Simulation summary

wurtzite AlN with Hf on 2.08% of the cation sites and C on 2.08% of the anion sites, stress-free, one quasi-random Al47HfCN47 cell
functional: r²SCAN+rVV10
ECN of Al: 4.0
mean bond length at Al sites: 1.893 angstrom
ECN of Hf: 4.1
mean bond length at Hf sites: 2.068 angstrom
ECN of N: 4.0
mean bond length at N sites: 1.894 angstrom

Br in place of one Zr atom 4.3 Å below the Si-terminated ZrSi2(021) surface, axes c < a < b, Br relaxes off the site
functional: RPBE on rescaled rev-vdW-DF2 geometries
remark: the same calculation in rev-vdW-DF2 missed its lab check on pure metals; metastable, as a structure with a displaced host atom lies lower; reference state: a host atom moved far off its site
E_segr from a like site at 4.6 Å depth to this site (negative if exothermic): 0.74 eV

single Li atom on freestanding pristine monolayer HfS2 in the 1T phase
functional: rev-vdW-DF2 on r²SCAN+rVV10 geometries
remark: the same calculation in r2SCAN+rVV10 missed its lab check
E_ads at the most favorable site, referenced to the isolated atom, positive for binding: 2.83 eV

Br-covered Pt(111) at a coverage of 3.7 Br atoms/nm², starting from the clean surface, removal of one surface atom as PtBr2(g), 0.80 nm² cell
functional: rev-vdW-DF2//r²SCAN+rVV10
remark: not checked against measurements; an upper bound; r2SCAN+rVV10's magnetism here may be an artefact
removal energy at the easiest site found, with any ligands taken from the surface: 5.29 eV

intermetallic Al2Ti (Cmmm, No. 65), 0.2 at.% excess Ti, with the a axis shorter than b
functional: r²SCAN + transition-state theory with r²SCAN vibrations
remark: this method missed its lab check on diffusion in compounds; a lower path may exist
diffusion activation energy Q of Al along [100] for net transport, not tracer diffusion, at 300 °C: 2.53 eV
log₁₀ of the a-axis Al diffusivity for net mass transport (not the tracer diffusivity) in cm²/s at 100 °C: -36.6
log₁₀ of the a-axis Al diffusivity for net mass transport (not the tracer diffusivity) in cm²/s at 300 °C: -24.7
log₁₀ of the a-axis Al diffusivity for net mass transport (not the tracer diffusivity) in cm²/s at 400 °C: -21.4
Arrhenius prefactor of the a-axis net-transport (non-tracer) diffusivity of Al: 0.004 cm²/s
activation volume of the non-tracer, net-transport diffusivity of Al in the [100] direction: 0.85 atomic volumes

hexagonal InN, Sn incorporated on the In sublattice, charge +1, no free-carrier scattering, 1e20 defects/cm³
functional: HSE06 (partly with r²SCAN force constants) + T-matrix and Boltzmann transport
remark: the same calculation in r2SCAN missed its lab check on dopants that give free carriers; the defect's scattering is probably a little low
κ_lat perpendicular to c at 300 K: 106 W m⁻¹ K⁻¹
lattice thermal conductivity along the c axis at 300 K: 112 W m⁻¹ K⁻¹

the gas-phase dissociative ionization e⁻ + Sn(CH2Ph)Cl3 → Sn(CH2Ph)Cl2⁺ + Cl + 2 e⁻
functional: B2GP-PLYP-D3(BJ)//ωB97X-D3(BJ)
remark: not checked against measurements
thermochemical threshold at 0 K: 11.03 eV

N on O's site in amorphous Ga-Zn oxide (Ga:Zn = 1:2), at an O site originally bonded to Ga at 1.89 Å, Zn at 1.96 Å, Zn at 2.01 Å, Zn at 2.02 Å
functional: HSE06 (relaxed in HSE06)
remark: a learned potential made the glass; not checked against measurements, and a related check on crystals missed; one site in one model
Ec − ε(+/0): 0.74 eV
Ec − ε(0/-): 0.97 eV
ε(+/-) − Ev: 1.97 eV
ε(+/0) − Ev: 2.08 eV
ε(0/-) − Ev: 1.86 eV

tetragonal (P42/nmc) Hf0.5Zr0.5O2 with Ga on 6.25% of the cation sites and Ta on 6.25% of the cation sites, stress-free, one quasi-random Hf14Zr14Ga2Ta2O64 cell
functional: r²SCAN+rVV10
remark: the tetragonal cell is distorted, and is tetragonal only on average; the cell is held, and may deform if free
mean Born charge of gallium: 3.33 e
mean Born charge of hafnium: 5.27 e
mean Born charge of zirconium: 5.36 e
mean Born charge of tantalum: 6.27 e
mean Born charge of oxygen: -2.62 e

otherwise clean GaAs(001)-c(4×4)α, reaction AsH3(g) + CH3* → AsH2* + CH4(g) (exchange with a surface group; the molecule's H atom bonds to the surface group's C atom, and the rest of the molecule stays on the surface) at a surface Ga atom, a neighbouring As bears H, the dimer is the middle one of its block, 1.28 nm² cell
functional: transition-state theory on HSE06-D3(BJ)//r²SCAN+rVV10
remark: not checked against measurements
log rate (base 10, s⁻¹ per free site) with the gas at 1 Torr as the initial state, at 400 °C: -3.5
log rate (base 10, s⁻¹ per free site) with the gas at 1 Torr as the initial state, at 550 °C: -2.4
log rate (base 10, s⁻¹ per free site) with the gas at 1 Torr as the initial state, at 700 °C: -1.7
log10 of the rate coefficient in s⁻¹ for crossing the barrier out of the adsorbed state at 400 °C: 1.8
log10 of the rate coefficient in s⁻¹ for crossing the barrier out of the adsorbed state at 550 °C: 3.6
log10 of the rate coefficient in s⁻¹ for crossing the barrier out of the adsorbed state at 700 °C: 4.9

adsorbed H2 on a dried amorphous SiO2 surface having strained, exposed Si atoms and 1.4 free OH groups per nm², coverage 0.69 per nm², intact
functional: r²SCAN+rVV10
remark: one small patch, and a learned potential made the glass; the surface is metastable, as it has a lower form
Bader net charge on the adsorbed molecule or its fragments: 0.01 e
vacuum energy level shift on adsorption: 0.00 eV

α-Al2O3 (R-3c), F on O's site next to a vacancy of Al, charge -1, spin 1/2, about C1 symmetry, nucleus: F with 3 Al at 1.84 to 2.05 Å, part of the defect, 3.1 Å from the atom with the most spin
functional: r²SCAN on HSE06 geometries
atomic spin population (Voronoi partitioning): 0.000 electrons

an isolated pair of neutral Ne and Al atoms, lowest electronic state found, spin-unrestricted
functional: scalar-relativistic Hartree-Fock
remark: unlike r2SCAN's
twice the total spin projection (2S_z) at 0.7 Å: 3

In-Ga-Zn oxide (amorphous, 5:1:6 metal atomic ratio), O atom (bonded to 2 In and 2 Zn; 3.73 Å from the defect) at interstitial H (charge +1; as a hydroxyl; nearest metals Zn at 2.4 Å, Zn at 2.4 Å, In at 2.5 Å, Zn at 2.8 Å and In at 2.9 Å)
functional: r2SCAN meta-GGA
remark: not checked against measurements; a learned potential made the glass; without the cell's charged background, about 0.2 eV higher per unit of positive charge; with the core hole its sign may differ
initial-state ΔBE(O 1s) vs. the O mean in the defect-free film: 0.25 eV
initial-state O 1s core-level binding energy shift relative to the same atom in the defect-free structure: 0.05 eV

clean Ru(0001), reaction C2F3O2* → C2F3O* + O* at a full inhibitor layer of CF3COOH (bound by CF3COOH → C2O2F3* + ½ H2; 6.3 per nm²), 1.57 nm² cell
functional: rev-vdW-DF2//r²SCAN+rVV10
remark: r2SCAN+rVV10 missed its lab check on layers' densities and losses; the products may lie far above their lowest places
reaction energy ΔE, products in the adsorbed state: 0.87 eV

aqueous Si(SiH3)F2-H + OH⁻ reaction (Si-H cleavage, Si cluster model), 3 further explicit waters, etchant at 1 mol/L, associative path
functional: DLPNO-CCSD(T)/CBS//B3LYP-D4 plus ωB97M-V/SMD solvation
remark: this method missed its lab check; no saddle was found, so a constrained structure stands in for it; in ωB97M-V/SMD it lies below a neighboring minimum, so is no barrier from that side
ΔG at 25 °C from the separated reactants to the first transition state (Si–O bond formation with hydrogen transfer): 34.5 kJ mol⁻¹